DFT results

crystal & space group & method & remark & E_mix (ref. ScAl and CoAl, both Pm3̄m) [meV per atom] \\
\hline
ScCo₃Al₄ & Im3̄m, no. 229 & DFT-PBEsol & doubtful: the cell and its end members may not have kept one structure & 353.1 \\